* PdCu2Cd (P4/mmm): r2SCAN energy of formation -0.15 eV/atom
* As8 La4 Zn3 (P-42m): r2SCAN+rVV10 energy of formation -1.07 eV/atom
* BaRu2P2 (I4/mmm): r2SCAN density 6.69 g/cm³, energy above competing phases -240 meV/atom, cohesive energy 5.36 eV/atom, states at Fermi level 0.32 per eV per atom
* K1 La1 O2 (R-3m): r2SCAN highest vibration at Γ, without the longitudinal shift 419 cm⁻¹, strongest Raman line between 120 and 400 cm⁻¹ 280 cm⁻¹, scattering efficiency of the strongest Raman line between 120 and 400 cm⁻¹ 251.0 10⁻⁹ per cm and steradian, scattering efficiency of all the Raman lines between 120 and 400 cm⁻¹, longitudinal ones aside 251.0 10⁻⁹ per cm and steradian, share of the strongest Raman line between 120 and 400 cm⁻¹ in the spectrum's area 96 %
* Hg1 K1 Li1 S2 (P3m1): DD-RSH-CAM with spin-orbit coupling calculated excess of the least direct gap over the band gap by DD-RSH-CAM 0.00 eV
* NiP8 (P1): r2SCAN (remark: without LO-TO splitting) top optical phonon 479 cm-1
* CeRh6Si4 (P-6m2): PBE density 8.87 g/cm³, energy above competing phases -65 meV/atom, cohesive energy 6.17 eV/atom, states at Fermi level 0.45 per eV per atom
* Ge2 Pb1 Sn1 Te4 (R3m), temperature: 300: PET-OMAD, anharmonic (SCPH) (on a structure that the potential relaxed and DFT didn't) lowest static frequency in the superlattice at 300 K by SCPH in a learned potential 25 cm⁻¹, static frequency of the softest mode that doubles the cell at 300 K by SCPH in a learned potential 25 cm⁻¹, static frequency of the lowest optical mode at Γ, if it's polar, at 300 K by SCPH in a learned potential 35 cm⁻¹, anharmonicity σ at 300 K by SCPH in a learned potential 0.42, vibrational free energy at 300 K by SCPH in a learned potential -74.9 meV per atom, temperature from which it is stable by SCPH in a learned potential 0.0 K
* Cl1 O1 Sc1 (Pmmn): r2SCAN+D4 net moment 0.00 μB/atom
* K2 Li2 Se4 Ti1 (C222): r2SCAN frequency of the strongest Raman line 220 cm⁻¹, scattering efficiency of the strongest Raman line above 50 cm⁻¹ 759.7 10⁻⁹ per cm and steradian, scattering efficiency of all the Raman lines above 50 cm⁻¹, longitudinal ones aside 1824.8 10⁻⁹ per cm and steradian, share of the strongest Raman line in the area of all above 50 cm⁻¹, longitudinal ones aside 42 %, highest vibration at Γ, without the longitudinal shift 472 cm⁻¹
* MoO3·H2O (Cmc21), no spin: r2SCAN+rVV10 volume 11.0 Å³/atom
* Nb4 Si1 Te4 (Pbam), wavelength: 633, thickness: 10: r2SCAN (remark: only rough, in a semimetal) ratio of the second-greatest to the greatest of the three principal plasma energies 0.22